indium sulfide (InS) (Pnnm), (001) biaxial strain, ε = +1.6%
functional: HSE
remark: doubtful: the result may owe much to the strain of another method's geometry
computed band-gap energy: 2.22 eV
measured: unstrained InS (orthorhombic, Pnnm): band gap 1.9 eV

Ir-In-Al compound Ir$_2$In$_2$Al (C2/m)
functional: GGA-PBEsol
computed band-gap energy: 0.00 eV